Relaxed structures from a DFT study of randomly placed Zr atoms on Al sites in NiAl (Pm-3m); 11.8 per 100 lattice sites, or 24% of the Al sites

They can include metastable forms, forms that only their symmetry keeps from distorting, and reference structures, such as a clean host or a free molecule. Many lattices were held, and may come from another functional. Learned potentials proposed many of the starting structures, and made any amorphous part.

A periodic cell (81 Al, 106 Ni and 25 Zr atoms), relaxed in PBEsol with the lattice free:
212
Lattice="0.0876 -11.7874 5.8286 3.102 -6.0178 -11.8624 14.679 2.8097 2.8582" pbc="T T T"
Al 4.666 -7.482 -10.45
Ni 6.181 -9.11 -9.108
Ni 3.296 -9.016 -9.125
Ni 6.157 -6.096 -9.091
Ni 3.154 -6.035 -9.018
Ni 9.03 -6.014 -9.039
Ni 11.927 -5.995 -8.934
Al 7.653 -10.658 -7.754
Al 4.716 -10.603 -7.668
Al 7.621 -7.576 -7.675
Al 4.653 -4.628 -7.674
Al 7.59 -4.628 -7.679
Al 4.755 -13.54 -7.608
Al 10.442 -7.554 -7.581
Al 10.419 -4.564 -7.58
Al 13.256 -7.562 -7.511
Zr 4.688 -7.682 -7.422
Al 16.301 -4.681 -7.405
Al 13.329 -4.622 -7.436
Ni 6.386 -9.337 -6.362
Ni 3.435 -12.171 -6.296
Ni 6.153 -5.924 -6.259
Ni 6.239 -3.266 -6.347
Ni 6.14 -12.004 -6.159
Ni 8.982 -9.018 -6.198
Ni 3.264 -6.112 -6.164
Ni 8.988 -6.061 -6.193
Ni 8.935 -3.152 -6.202
Ni 3.249 -14.88 -6.055
Ni 6.16 -14.843 -6.051
Ni 11.787 -6.016 -6.067
Ni 8.809 -11.875 -5.988
Ni 14.671 -6.062 -5.975
Ni 11.815 -3.214 -6.042
Ni 14.783 -3.23 -5.967
Ni 3.246 -17.71 -5.938
Ni 11.78 -8.792 -5.941
Ni 14.515 -8.816 -5.844
Ni 2.965 -8.715 -5.798
Zr 16.251 -10.549 -4.761
Zr 10.609 -13.238 -4.665
Zr 4.535 -10.328 -4.663
Zr 7.333 -7.585 -4.661
Zr 4.496 -4.261 -4.742
Al 4.751 -16.335 -4.618
Al 7.575 -16.257 -4.581
Al 10.601 -16.28 -4.591
Al 13.544 -13.556 -4.593
Al 7.506 -13.364 -4.568
Al 4.687 -13.347 -4.563
Zr 13.12 -10.612 -4.551
Al 10.309 -7.444 -4.557
Al 16.261 -4.623 -4.623
Al 7.468 -10.466 -4.49
Al 10.247 -10.286 -4.544
Al 13.198 -7.387 -4.507
Zr 7.53 -4.588 -4.485
Al 10.394 -4.631 -4.54
Al 13.236 -4.574 -4.531
Zr 10.329 -1.678 -4.531
Al 13.318 -1.644 -4.488
Zr 16.403 -1.618 -4.495
Zr 16.421 -7.547 -4.4
Al 4.476 -7.254 -4.296
Zr 1.477 -4.389 -4.295
Ni 3.294 -14.98 -3.305
Ni 6.145 -14.839 -3.174
Ni 9.031 -14.824 -3.188
Ni 12.048 -14.912 -3.065
Ni 8.854 -11.903 -3.115
Ni 11.808 -8.779 -3.066
Ni 14.578 -8.846 -3.055
Ni 14.611 -6.012 -3.078
Ni 14.576 -3.116 -3.077
Ni 14.842 -14.966 -2.992
Ni 14.825 -12.101 -3.017
Ni 6.001 -11.844 -2.991
Ni 8.922 -8.883 -2.973
Ni 11.786 -6.012 -3.011
Ni 11.796 -3.196 -2.992
Ni 2.997 -11.674 -2.907
Ni 3.02 -8.872 -2.905
Ni 5.964 -8.881 -2.86
Ni 8.984 -6.102 -2.925
Ni 2.774 -2.691 -2.886
Ni 12.168 -12.243 -2.816
Ni 6.141 -6.097 -2.8
Ni 9.026 -3.195 -2.836
Ni 2.834 -6.105 -2.737
Ni 6.273 -3.285 -2.692
Al 10.438 -13.462 -1.668
Al 16.368 -13.523 -1.674
Al 7.542 -13.333 -1.663
Zr 10.503 -10.528 -1.672
Zr 16.396 -10.412 -1.699
Al 7.453 -10.385 -1.578
Al 13.406 -10.442 -1.604
Al 1.489 -10.312 -1.554
Al 13.258 -7.461 -1.56
Zr 4.415 -4.547 -1.609
Zr 16.199 -4.539 -1.642
Al 13.22 -1.609 -1.592
Zr 4.671 -1.439 -1.583
Al 13.489 -13.565 -1.468
Zr 4.492 -13.468 -1.517
Al 4.491 -10.357 -1.544
Al 4.499 -7.497 -1.469
Al 7.525 -7.519 -1.459
Al 10.414 -7.499 -1.509
Al 16.17 -7.474 -1.533
Al 10.404 -4.637 -1.489
Al 13.226 -4.585 -1.531
Al 7.62 -1.654 -1.518
Al 10.428 -1.612 -1.515
Al 1.431 -7.492 -1.447
Al 7.607 -4.688 -1.362
Al 1.486 -4.428 -1.399
Al 1.499 -1.357 -1.398
Ni 12.028 -12.013 -0.15
Ni 14.826 -11.96 -0.172
Ni 8.871 -11.885 -0.147
Ni 2.878 -11.714 -0.107
Ni 5.957 -11.683 -0.116
Ni 8.982 -8.971 -0.093
Ni 11.905 -8.96 -0.098
Ni 2.941 -8.918 -0.1
Ni 5.995 -8.906 -0.067
Ni 14.721 -8.923 -0.13
Ni 14.633 -6.053 -0.067
Ni 11.794 -3.168 -0.072
Ni 2.973 -2.937 -0.055
Ni 9.047 -0.07 -0.109
Ni 11.788 -0.049 -0.115
Ni 2.954 -6.081 -0.029
Ni 6.019 -6.088 -0.033
Ni 9.026 -6.116 0.024
Ni 11.831 -6.056 -0.031
Ni 6.076 -3.241 -0.035
Ni 14.65 -3.241 -0.003
Ni 9.037 -3.128 -0.024
Ni 3.021 0.025 0.01
Ni 14.667 0.037 -0.036
Ni 2.724 -14.387 0.179
Ni 5.74 0.147 0.188
Al 10.446 -10.468 1.312
Al 13.355 -10.48 1.266
Al 7.53 -10.385 1.319
Al 16.193 -10.41 1.278
Al 4.381 -10.269 1.267
Al 10.444 -7.587 1.344
Al 4.49 -7.476 1.327
Al 4.513 -4.567 1.334
Zr 7.423 -1.521 1.345
Zr 7.23 -13.403 1.39
Al 4.314 -13.092 1.38
Al 1.513 -10.315 1.403
Al 1.546 -7.533 1.393
Al 7.507 -7.523 1.387
Al 13.288 -7.509 1.355
Al 7.514 -4.629 1.423
Al 10.379 -4.611 1.415
Al 13.237 -4.622 1.44
Al 1.604 -4.515 1.371
Al 4.482 -1.607 1.382
Zr 13.252 -1.632 1.382
Al 10.349 -1.54 1.428
Al 10.249 1.408 1.426
Al 1.407 -13.039 1.504
Zr 13.184 1.445 1.519
Ni 5.79 -11.556 2.557
Ni 11.951 -9.038 2.725
Ni 14.71 -8.95 2.743
Ni 5.933 -8.895 2.736
Ni 3.055 -6.087 2.733
Ni 5.985 -6.107 2.744
Ni 9.068 -11.886 2.826
Ni 11.953 -11.881 2.759
Ni 14.745 -11.823 2.8
Ni 8.964 -9.006 2.76
Ni 3.061 -8.9 2.83
Ni 0.258 -6.076 2.791
Ni 9.035 -6.13 2.809
Ni 11.841 -6.097 2.821
Ni 14.725 -6.136 2.819
Ni 5.99 -3.144 2.788
Ni 8.951 -3.121 2.823
Ni 11.695 -3.122 2.831
Ni 2.978 -11.653 2.903
Ni 14.778 -3.206 2.904
Ni 14.765 -0.126 2.917
Ni 11.621 -0.045 3.001
Al 10.491 -7.683 4.109
Al 10.472 -10.439 4.209
Al 7.428 -7.544 4.245
Al 13.288 -4.663 4.226
Zr 7.39 -10.491 4.319
Al 13.318 -10.41 4.273
Al 4.474 -10.28 4.325
Al 13.318 -7.568 4.252
Al 4.546 -7.448 4.301
Al 1.573 -10.303 4.378
Zr 7.545 -4.623 4.438
Al 10.476 -4.518 4.388
Zr 13.175 -1.693 4.447
Ni 9.227 -6.333 5.449
Ni 11.825 -6.23 5.618
Ni 11.839 -8.961 5.711
Ni 9.037 -8.945 5.693
Ni 14.73 -6.136 5.719
Ni 5.911 -8.867 5.846
Ni 14.727 -8.846 5.82
Al 13.251 -7.451 7.315

A periodic cell (81 Al, 106 Ni and 25 Zr atoms), relaxed in PBEsol with the lattice free:
212
Lattice="-2.937 5.8462 -11.6771 3.0725 -11.9261 -5.9881 -14.7297 -2.8477 0.0486" pbc="T T T"
Zr -4.326 -4.529 -16.294
Al -4.181 -7.579 -16.196
Al -10.185 -7.524 -16.16
Al -7.165 -4.577 -16.16
Al -7.26 -7.72 -16.111
Al -13.21 -7.288 -16.091
Al -1.374 -4.44 -16.089
Ni -11.304 -3.307 -15.05
Ni -8.58 -3.131 -14.933
Ni -8.561 -6.135 -14.769
Ni -11.626 -5.954 -14.766
Ni -2.804 -6.034 -14.833
Ni 0.098 -5.947 -14.757
Ni -5.761 -2.904 -14.801
Ni -8.67 -9.063 -14.709
Ni -11.819 -8.87 -14.72
Ni -5.751 -6.207 -14.737
Ni -2.859 -2.867 -14.699
Ni -14.703 -5.836 -14.613
Ni -14.878 -2.792 -14.439
Al -7.15 -7.595 -13.287
Al -4.294 -7.56 -13.294
Zr -1.382 -7.482 -13.292
Al -7.153 -4.602 -13.277
Al -1.392 -4.467 -13.263
Zr -10.558 -1.457 -13.309
Al -10.283 -10.402 -13.24
Al -13.205 -10.277 -13.247
Zr -10.173 -7.523 -13.245
Al -13.213 -7.321 -13.224
Zr -9.998 -4.486 -13.243
Zr -4.303 -4.504 -13.244
Zr -13.106 -4.233 -13.215
Zr -7.341 -1.606 -13.168
Al -4.348 -1.479 -13.178
Al -1.468 -1.553 -13.121
Al -7.339 1.43 -13.116
Al -4.445 1.35 -13.114
Al -10.243 1.454 -13.04
Al -13.432 -1.322 -12.917
Al -16.153 -1.53 -12.841
Ni -5.731 -9.002 -11.875
Ni -8.584 -9.051 -11.824
Ni -2.84 -9.014 -11.815
Ni 0.064 -8.956 -11.811
Ni -11.764 -8.906 -11.774
Ni -8.466 -6.215 -11.753
Ni -5.742 -6.114 -11.778
Ni 0.043 -5.926 -11.806
Ni -11.68 -6.008 -11.71
Ni -2.855 -6.002 -11.724
Ni -14.743 -5.908 -11.723
Ni -2.882 -2.979 -11.704
Ni -5.883 2.845 -11.68
Ni -5.797 -3.024 -11.646
Ni -5.812 -0.059 -11.619
Ni -2.963 -0.09 -11.58
Ni -8.734 0.017 -11.64
Ni -11.918 0.267 -11.593
Ni -2.916 2.816 -11.597
Ni -11.823 2.908 -11.579
Ni -8.76 2.883 -11.589
Ni -11.401 -3.21 -11.522
Ni -14.85 -3.001 -11.528
Ni -8.742 -2.964 -11.513
Ni -14.856 0.142 -11.479
Ni -14.907 3.104 -11.499
Zr -4.372 -10.572 -10.409
Al -10.176 -10.33 -10.372
Al -13.251 -10.249 -10.355
Al -4.255 -7.516 -10.355
Al -13.181 -7.431 -10.356
Al -9.923 -4.837 -10.356
Al -7.18 -4.587 -10.369
Al -7.232 -10.466 -10.311
Al -10.062 -7.579 -10.332
Al -7.095 -7.646 -10.35
Al -1.37 -7.465 -10.333
Al -4.327 -4.546 -10.297
Al -1.453 -4.525 -10.343
Al -10.194 -1.396 -10.299
Al -4.42 4.396 -10.276
Al -4.377 -1.567 -10.24
Al -1.494 -1.576 -10.152
Al -7.273 -1.493 -10.207
Al -10.263 1.427 -10.198
Al -7.304 1.403 -10.224
Al -4.403 1.425 -10.213
Al -1.516 1.423 -10.151
Zr -13.259 -4.526 -10.128
Zr -13.108 -1.493 -10.058
Al -16.34 1.605 -10.147
Al -13.392 1.592 -10.101
Ni -11.212 -3.364 -9.103
Ni -11.655 -8.9 -9.005
Ni -11.508 -6.127 -8.954
Ni -11.814 -11.611 -8.881
Ni 0.157 -8.748 -8.871
Ni -8.49 -6.225 -8.939
Ni -5.748 -6.066 -8.934
Ni -2.859 -5.973 -8.895
Ni 0.061 -5.986 -8.931
Ni 0.012 -3.283 -8.867
Ni -8.633 -3.103 -8.912
Ni -5.829 -3.095 -8.904
Ni -8.649 -11.809 -8.787
Ni -8.57 -8.981 -8.849
Ni -5.656 -8.952 -8.799
Ni -2.774 -8.734 -8.819
Ni -2.935 -3.098 -8.834
Ni -2.969 -0.067 -8.768
Ni -8.785 0 -8.787
Ni -5.822 -0.047 -8.8
Ni -8.762 2.855 -8.771
Ni -5.882 2.861 -8.824
Ni -2.999 2.944 -8.825
Ni -5.754 -12.058 -8.732
Ni -14.896 0.15 -8.72
Ni -11.808 0.233 -8.708
Ni -14.908 -2.743 -8.65
Al -13.019 -7.494 -7.59
Al -10.092 -7.518 -7.464
Al -9.995 -4.748 -7.529
Al -7.221 -4.626 -7.523
Al -4.364 -4.552 -7.462
Al -7.309 -1.591 -7.47
Zr -3.997 -10.554 -7.378
Al -7.084 -10.458 -7.392
Al -13.174 -10.19 -7.366
Al -1.17 -10.09 -7.357
Al -7.108 -7.562 -7.426
Al -4.264 -7.386 -7.42
Al -1.326 -7.301 -7.374
Al -1.445 -4.544 -7.399
Zr -10.502 -1.723 -7.415
Al -4.435 -1.582 -7.434
Al -7.299 1.437 -7.378
Al -10.236 -13.198 -7.297
Zr -10.203 -10.326 -7.347
Zr -12.88 -4.16 -7.277
Al -10.237 1.427 -7.268
Al -4.472 1.449 -7.332
Al -1.628 1.554 -7.308
Al 1.669 -10.093 -7.224
Zr -1.313 -1.622 -7.156
Al -13.469 -1.211 -7.18
Ni -14.284 -6.152 -6.229
Ni -8.644 -3.175 -6.191
Ni -11.577 -6.201 -6.127
Ni -8.601 -6.164 -6.133
Ni -5.899 -3.169 -6.087
Ni -8.776 -0.137 -6.103
Ni -3.081 -0.009 -6.051
Ni 0.345 -11.779 -5.959
Ni -8.55 -8.948 -5.968
Ni -5.587 -8.9 -5.998
Ni -5.779 -5.975 -6.029
Ni 0.173 -5.874 -5.966
Ni -3.158 -3.066 -5.985
Ni -5.92 -0.144 -6.008
Ni -11.683 -14.594 -5.86
Ni -5.669 -12.079 -5.92
Ni -8.682 -11.856 -5.89
Ni -2.768 -8.636 -5.936
Ni -2.865 -5.861 -5.927
Ni -11.744 -8.817 -5.843
Ni 0.174 -8.613 -5.817
Ni -11.849 0.132 -5.794
Ni -14.913 0.242 -5.787
Ni -2.975 -12.192 -5.687
Ni -11.779 -11.584 -5.69
Ni -14.926 -2.524 -5.721
Ni -12.256 -2.526 -5.516
Al -7.427 -1.77 -4.651
Al -7.019 -10.536 -4.647
Al -7.064 -7.489 -4.556
Zr -10.615 -4.395 -4.622
Al -4.582 -1.681 -4.569
Al -4.288 -7.309 -4.517
Al -4.44 -4.495 -4.479
Zr -1.293 -4.09 -4.465
Al -10.215 -10.285 -4.422
Al -13.07 -7.218 -4.386
Al -1.352 -7.198 -4.428
Zr -7.521 -4.633 -4.356
Zr -10.272 -1.485 -4.353
Al 1.564 -7.234 -4.346
Zr -13.748 -4.367 -4.291
Al -1.922 -1.128 -4.296
Al -1.557 1.662 -4.349
Zr -10.038 -7.368 -4.195
Al -13.437 -1.096 -4.182
Zr -4.457 1.314 -4.199
Ni -6.2 -0.442 -3.235
Ni -2.875 -5.85 -3.008
Ni -5.737 -5.85 -2.932
Ni 0.071 -5.826 -2.875
Ni -5.924 -3.057 -2.933
Ni -3.145 -3.047 -2.93
Ni -12.032 -2.738 -2.826
Ni -8.925 -2.967 -2.685
Ni -14.841 -2.461 -2.738
Ni -11.922 -5.737 -2.647
Ni 0.273 -3.237 -2.57
Ni -2.686 0.469 -2.57
Ni -9.235 -5.508 -2.542
Zr -1.39 -1.544 -1.568
Zr -4.466 -1.202 -1.537
Al -7.373 -1.612 -1.399
Al -13.318 -4.202 -1.305
Al -10.597 -4.152 -1.271
Al -10.381 -1.42 -1.32

A periodic cell (81 Al, 106 Ni and 25 Zr atoms), relaxed in PBEsol with the lattice free:
212
Lattice="0.0014 -5.8716 11.7271 -8.9686 9.0593 5.9888 -11.6829 -8.8198 -2.9393" pbc="T T T"
Zr -12.932 -7.34 -1.654
Al -10.039 -7.589 -1.349
Ni -8.782 -2.812 -0.095
Ni -8.592 -6.067 -0.009
Ni -5.981 -2.845 0.021
Ni -11.72 -8.919 0.116
Ni -11.436 -6.209 0.099
Ni -14.877 -5.47 0.381
Al -13.329 -7.263 1.315
Al -10.018 -7.629 1.418
Zr -10.175 -4.387 1.436
Al -7.308 -4.348 1.436
Al -1.506 -1.496 1.492
Al -10.237 -1.37 1.487
Al -7.391 -1.449 1.504
Al -4.46 -1.437 1.46
Al -13.238 -1.231 1.494
Al -4.537 -4.239 1.551
Al -16.305 -4.017 1.574
Zr -4.202 1.659 1.571
Al -13.073 -4.328 1.714
Ni -11.499 -6.185 2.633
Ni -8.534 -6.144 2.659
Ni -8.553 -8.957 2.947
Ni -11.74 -8.816 2.878
Ni -5.849 -5.943 2.866
Ni -14.821 -5.582 2.893
Ni -14.636 -2.704 2.939
Ni -11.808 -2.604 2.932
Ni -2.952 -0.138 2.948
Ni -8.772 0.032 2.945
Ni -5.868 -0.017 2.938
Ni -11.732 0.116 2.914
Ni -8.889 2.942 2.949
Ni -3.005 -2.881 2.996
Ni -5.938 -2.845 2.985
Ni -8.874 -2.726 3.03
Ni -14.701 0.144 3.019
Ni -5.88 3.172 3.007
Ni -17.782 -2.544 3.07
Ni -17.652 0.129 3.077
Zr -13.13 -7.066 4.311
Al -7.333 1.52 4.343
Al -10.227 -10.247 4.39
Al -13.273 -10.134 4.37
Al -7.161 -7.462 4.363
Zr -10.042 -7.3 4.437
Zr -7.458 -4.507 4.383
Al -4.462 -4.363 4.443
Zr -10.521 -4.317 4.431
Al -4.467 -1.469 4.403
Al -7.387 -1.418 4.441
Al -10.217 1.466 4.411
Al -4.477 1.511 4.395
Zr -16.256 -4.157 4.488
Al -1.581 -1.434 4.483
Al -16.115 -1.27 4.491
Al -13.244 -1.284 4.458
Al -10.332 -1.324 4.458
Zr -13.145 1.821 4.466
Zr -10.612 4.455 4.494
Zr -7.507 4.635 4.458
Al -13.367 -4.132 4.555
Al -16.134 1.526 4.567
Al -13.502 4.768 4.637
Al -19.188 -1.329 4.657
Ni -11.872 -11.588 5.786
Ni -8.616 -8.974 5.841
Ni -11.799 -8.707 5.836
Ni -5.881 -0.009 5.777
Ni -3.038 0.011 5.786
Ni -8.795 0.071 5.835
Ni -5.934 3.012 5.764
Ni -14.706 -8.641 5.85
Ni -5.801 -5.926 5.875
Ni -8.831 -2.852 5.938
Ni -5.886 -2.877 5.858
Ni -3.056 -2.851 5.933
Ni -0.133 -2.798 5.945
Ni -8.774 2.922 5.881
Ni -8.976 6.166 5.94
Ni -11.888 -2.721 5.989
Ni -17.532 0.023 6.008
Ni -14.648 0.108 5.958
Ni -11.852 0.089 5.955
Ni -14.841 3.194 6.046
Ni -11.944 6.149 6.047
Ni -8.841 8.802 6.038
Ni -14.73 -5.684 6.063
Ni -14.732 -2.712 6.052
Ni -17.62 -2.641 6.063
Ni -11.851 -5.712 6.162
Ni -9.048 -5.604 6.2
Ni -12.149 3.391 6.291
Al -10.245 -10.172 7.192
Al -13.355 -10.012 7.195
Al -7.416 -7.28 7.213
Al -7.308 1.446 7.193
Al -4.403 -7.352 7.32
Al -7.265 -4.407 7.338
Al -4.442 -4.388 7.311
Al -7.325 -1.386 7.318
Al -4.492 -1.394 7.347
Zr -4.461 1.576 7.316
Al -10.469 1.688 7.257
Al -10.349 -7.311 7.38
Al -16.203 -7.204 7.411
Al -13.298 -7.217 7.407
Al -1.602 -4.336 7.357
Al -16.095 1.511 7.395
Al -7.433 4.622 7.368
Al -16.222 -4.252 7.483
Al -13.301 -4.206 7.46
Al -10.466 -4.229 7.519
Al -16.124 -1.312 7.476
Al -13.283 -1.304 7.479
Zr -10.271 -1.286 7.477
Al -13.306 1.622 7.482
Al -19.131 -1.275 7.552
Zr -10.295 4.59 7.641
Ni -12.014 -11.376 8.403
Ni -8.588 2.804 8.55
Ni -11.836 -8.738 8.732
Ni -8.793 -8.704 8.722
Ni -5.952 -8.746 8.742
Ni -5.881 -5.96 8.72
Ni -8.706 -3.037 8.686
Ni -5.933 -2.874 8.712
Ni -3.047 -2.811 8.733
Ni -14.737 -8.64 8.846
Ni -2.986 -5.894 8.789
Ni -8.899 -5.83 8.812
Ni -5.962 0.127 8.843
Ni -8.753 0.262 8.802
Ni -11.794 -5.858 8.887
Ni -14.748 -5.781 8.876
Ni -17.635 -5.732 8.921
Ni -17.61 -2.721 8.881
Ni -14.733 -2.735 8.93
Ni -14.703 0.121 8.927
Ni -11.937 0.175 8.926
Ni -5.979 2.992 8.893
Ni -8.512 -11.962 8.955
Ni -11.854 -2.692 8.974
Ni -12.133 3.286 8.962
Ni -9.108 6.342 9.138
Zr -10.269 -10.457 10.106
Al -10.344 -7.357 10.229
Al -4.451 -7.373 10.246
Al -7.37 -7.313 10.156
Al -7.393 -4.43 10.2
Al -1.579 -4.339 10.152
Al -4.499 -1.253 10.229
Zr -10.351 1.804 10.212
Al -7.323 -10.234 10.302
Al -13.272 -7.271 10.327
Zr -4.509 -4.33 10.306
Al -10.222 -4.248 10.3
Zr -7.633 4.552 10.268
Al -16.151 -7.152 10.355
Zr -13.254 -4.29 10.394
Al -16.201 -4.229 10.36
Zr -19.199 -4.129 10.416
Zr -7.481 -1.422 10.352
Al -16.154 -1.31 10.398
Al -10.43 -1.233 10.419
Al -7.395 1.599 10.427
Al -13.373 1.676 10.397
Zr -13.256 -10.251 10.487
Al -13.284 -1.257 10.454
Al -10.573 4.749 10.526
Ni -2.983 -2.607 11.543
Ni -8.795 -5.94 11.615
Ni -5.971 -6.037 11.684
Ni -2.963 -5.994 11.704
Ni -11.675 -5.858 11.707
Ni -17.605 -5.659 11.838
Ni -11.899 0.298 11.847
Ni -14.716 -8.588 11.944
Ni -11.777 -8.581 11.856
Ni -14.797 -5.765 11.871
Ni -11.71 -2.841 11.85
Ni -17.583 -2.714 11.869
Ni -14.784 -2.732 11.864
Ni -9.078 -2.663 11.949
Ni -5.699 -2.535 11.925
Ni -14.807 0.205 11.921
Ni -8.971 0.229 11.871
Ni -5.919 0.215 11.856
Ni -11.965 3.195 11.854
Ni -9.125 3.213 12.024
Al -10.202 -4.505 13.1
Zr -7.279 -4.252 13.093
Al -16.229 -7.132 13.334
Al -13.283 -4.296 13.28
Al -16.165 -4.233 13.324
Al -10.344 -1.163 13.335
Al -7.44 -1.216 13.286
Al -10.505 1.723 13.31
Al -7.51 1.711 13.265
Al -16.296 -1.271 13.408
Al -4.477 -1.144 13.367
Zr -19.256 -4.05 13.487
Zr -13.246 -1.348 13.467
Ni -11.465 -3.107 14.423
Ni -6.024 0.37 14.7
Ni -11.894 0.403 14.836
Ni -9.007 0.375 14.767
Ni -9.076 3.181 14.796
Ni -14.913 -2.691 14.904
Al -7.469 1.768 16.15
Al -10.446 1.732 16.288

A periodic cell (81 Al, 106 Ni and 25 Zr atoms), relaxed in PBEsol with the lattice free:
212
Lattice="0.0126 -5.9019 11.7675 -8.8823 8.9469 5.9212 -11.7173 -8.8312 -2.9436" pbc="T T T"
Zr -13.004 -7.369 -1.652
Al -10.112 -7.564 -1.351
Ni -8.796 -2.823 -0.07
Ni -8.632 -6.063 -0.006
Ni -5.949 -2.888 0.022
Ni -11.733 -8.942 0.081
Ni -11.57 -6.167 0.118
Ni -14.767 -5.635 0.2
Al -13.322 -7.391 1.344
Al -10.123 -7.563 1.428
Al -7.313 -4.364 1.429
Al -13.192 -1.342 1.445
Zr -10.191 -4.435 1.481
Al -4.506 -4.338 1.523
Al -16.183 -4.19 1.488
Al -7.367 -1.469 1.493
Al -4.442 -1.499 1.472
Al -1.522 -1.51 1.505
Al -10.228 -1.388 1.466
Zr -4.231 1.552 1.515
Al -13.114 -4.307 1.551
Ni -8.524 -6.154 2.674
Ni -11.728 -6.086 2.701
Ni -14.706 -5.728 2.802
Ni -11.778 -8.858 2.877
Ni -8.606 -8.926 2.923
Ni -5.862 -5.972 2.877
Ni -14.611 -2.797 2.893
Ni -11.76 -2.694 2.923
Ni -14.678 0.007 2.946
Ni -11.728 0.049 2.906
Ni -8.899 2.907 2.915
Ni -5.814 3.108 2.945
Ni -11.811 -11.673 3.013
Ni -5.894 -2.883 2.96
Ni -3.019 -2.922 3.033
Ni -17.682 -2.701 2.992
Ni -8.851 -2.732 2.993
Ni -2.975 -0.176 2.979
Ni -5.855 -0.07 2.957
Ni -17.617 -0.006 3.014
Ni -8.779 0.017 2.961
Al -10.23 -10.276 4.416
Al -13.275 -10.213 4.389
Al -7.235 -7.433 4.428
Zr -10.119 -7.326 4.368
Zr -13.173 -7.221 4.381
Zr -7.4 -4.484 4.366
Zr -16.171 -4.276 4.435
Al -13.264 -4.286 4.434
Al -4.474 -1.509 4.442
Al -16.084 -1.385 4.448
Al -13.219 -1.405 4.434
Al -10.304 -1.355 4.446
Al -7.364 -1.429 4.44
Al -10.251 1.455 4.438
Al -7.336 1.499 4.361
Al -4.436 1.477 4.365
Zr -13.2 1.64 4.408
Zr -10.519 4.434 4.381
Zr -7.396 4.539 4.408
Al -4.45 -4.413 4.458
Zr -10.402 -4.338 4.472
Al -1.547 -1.496 4.469
Al -19.12 -1.441 4.544
Al -16.135 1.422 4.473
Al -13.407 4.599 4.534
Ni -5.859 2.956 5.741
Ni -11.872 -11.639 5.822
Ni -3.004 -0.055 5.792
Ni -5.881 0 5.792
Ni -8.71 -8.886 5.925
Ni -11.72 -8.793 5.878
Ni -14.724 -8.704 5.902
Ni -5.871 -5.914 5.938
Ni -8.748 -2.867 5.943
Ni -5.886 -2.913 5.901
Ni -3.039 -2.901 5.938
Ni -11.861 -2.829 5.948
Ni -17.524 -0.071 5.94
Ni -14.644 -0.015 5.915
Ni -11.844 0.028 5.935
Ni -8.778 0.068 5.855
Ni -8.832 2.973 5.896
Ni -8.907 6.017 5.89
Ni -17.592 -2.765 5.984
Ni -14.661 -2.843 5.995
Ni -14.775 3.063 5.968
Ni -11.876 6.003 5.959
Ni -8.798 8.67 5.962
Ni -14.683 -5.766 6.063
Ni -11.764 -5.814 6.116
Ni -8.823 -5.825 6.115
Ni -11.984 3.161 6.146
Al -13.334 -10.084 7.209
Al -7.308 1.499 7.221
Al -10.217 -10.261 7.256
Al -7.337 -7.367 7.33
Al -4.435 -7.358 7.341
Al -4.446 -4.412 7.334
Al -7.301 -1.401 7.334
Al -16.056 1.397 7.318
Zr -4.424 1.522 7.304
Al -10.397 1.567 7.3
Al -10.261 -7.364 7.378
Al -16.188 -7.266 7.393
Al -13.235 -7.287 7.41
Al -7.318 -4.377 7.406
Al -1.574 -4.383 7.37
Al -13.23 -4.307 7.419
Al -16.102 -1.435 7.407
Zr -10.265 -1.373 7.433
Al -4.458 -1.432 7.358
Al -13.271 1.506 7.431
Al -7.361 4.527 7.357
Al -10.295 -4.363 7.455
Al -16.171 -4.33 7.456
Al -19.076 -1.365 7.481
Al -13.26 -1.412 7.453
Zr -10.284 4.501 7.567
Ni -12.005 -11.457 8.436
Ni -8.619 2.806 8.649
Ni -11.753 -8.779 8.736
Ni -5.893 -2.891 8.747
Ni -3.008 -2.867 8.743
Ni -8.764 -8.763 8.807
Ni -5.922 -8.802 8.818
Ni -14.72 -8.692 8.812
Ni -5.907 -5.951 8.776
Ni -14.713 -5.864 8.845
Ni -11.735 -5.9 8.844
Ni -8.798 -5.899 8.83
Ni -2.969 -5.933 8.792
Ni -8.808 -2.993 8.846
Ni -5.918 0.101 8.825
Ni -8.71 0.193 8.75
Ni -8.556 -11.949 8.937
Ni -17.59 -5.835 8.911
Ni -11.771 -2.86 8.909
Ni -17.573 -2.804 8.873
Ni -14.721 -2.827 8.9
Ni -14.698 0.023 8.887
Ni -11.912 0.077 8.898
Ni -5.923 2.956 8.89
Ni -12.037 3.1 8.908
Ni -8.962 6.196 9.026
Zr -10.253 -10.478 10.174
Al -10.287 -7.365 10.24
Al -7.339 -7.35 10.247
Al -1.547 -4.402 10.179
Al -4.46 -1.312 10.241
Zr -10.317 1.631 10.234
Al -7.314 -10.284 10.344
Al -4.443 -7.421 10.266
Al -16.106 -7.261 10.328
Al -13.212 -7.32 10.3
Al -10.246 -4.412 10.275
Al -7.358 -4.424 10.255
Zr -4.457 -4.391 10.303
Al -16.168 -4.344 10.34
Zr -7.411 -1.412 10.339
Zr -7.495 4.496 10.286
Zr -13.221 -10.253 10.392
Zr -13.242 -4.374 10.361
Zr -19.14 -4.277 10.411
Al -16.155 -1.382 10.375
Al -13.245 -1.379 10.381
Al -10.369 -1.376 10.375
Al -7.348 1.55 10.416
Al -13.343 1.562 10.373
Al -10.448 4.581 10.466
Ni -2.967 -2.664 11.564
Ni -5.898 -6.081 11.746
Ni -2.953 -6.082 11.726
Ni -11.678 -5.912 11.74
Ni -8.78 -5.93 11.665
Ni -11.676 -8.65 11.801
Ni -14.736 -5.902 11.846
Ni -17.549 -5.827 11.82
Ni -11.67 -2.97 11.825
Ni -8.938 -2.928 11.75
Ni -14.784 -2.834 11.818
Ni -11.843 0.143 11.804
Ni -11.897 3.069 11.82
Ni -14.69 -8.685 11.875
Ni -17.528 -2.845 11.865
Ni -5.719 -2.656 11.879
Ni -14.754 0.078 11.851
Ni -8.889 0.149 11.88
Ni -5.862 0.145 11.851
Ni -8.983 3.05 11.973
Al -10.219 -4.527 13.155
Al -13.258 -4.42 13.249
Zr -7.263 -4.357 13.162
Al -10.262 -1.379 13.219
Al -16.173 -7.287 13.307
Al -16.116 -4.387 13.288
Al -7.387 -1.34 13.267
Al -4.413 -1.276 13.299
Al -10.424 1.575 13.269
Al -7.394 1.57 13.276
Zr -19.194 -4.25 13.449
Zr -13.21 -1.461 13.375
Al -16.225 -1.372 13.354
Ni -11.539 -3.161 14.485
Ni -8.923 0.173 14.699
Ni -5.887 0.201 14.699
Ni -11.845 0.263 14.749
Ni -14.851 -2.844 14.824
Ni -8.968 3.002 14.754
Al -7.383 1.594 16.133
Al -10.353 1.565 16.224
